Calculated properties

formula, case, theory, remark, core-level O 1s binding-energy shift (relative to its element's mean in the defect-free film) [eV]
amorphous Ga-Zn oxide (Ga:Zn = 5:1), "O atom (neighbours Ga at 1.81 Å (which has 4 O), Ga at 1.89 Å (5 O), Ga at 2.03 Å (5 O); 2.26 Å from the defect) at an O vacancy (charge +2; the missing O was bonded to 3 Ga; nearest metals Ga at 2.2 Å, Ga at 2.5 Å, Ga at 2.6 Å, Ga at 3.1 Å and Zn at 3.1 Å)", LAK ΔSCF on r2SCAN geometries, "not checked against measurements; a learned potential made the glass; without the cell's charged background, about 0.2 eV higher per unit of positive charge", 0.45